With r²SCAN+U, we obtain for LaCr3Ti4O12 [Im-3] an unscreened plasma energy of the conduction electrons of 1.40 eV, a lowest bulk plasmon energy of 12.42 eV, an opaque-surface solar absorptance α<sub>sol</sub> of 82 %, a luminous transmittance of a 10 nm thick film of 73 % and an average interband contribution to Im(ε) in the 800–2500 nm range of 2.3.

With r²SCAN shifted to the HSE06 gap, we obtain for CsYBe<sub>2</sub>F<sub>8</sub> [#155] a long-wavelength index of refraction of 1.40, an optical dielectric constant of 1.95, a refractive index n (λ = 589 nm) of 1.40, a birefringence in the long-wavelength limit of 0.009, a birefringence at 589 nm of 0.009 and an Abbe value of 100.